Simulation summary

K2CdSiTe4 (space group I-42m), I-42m order with 33% unlike pairs by PBEsol -> relative energy vs. the I-42m ordering with 100% heteroatomic pairs 64.89 meV/atom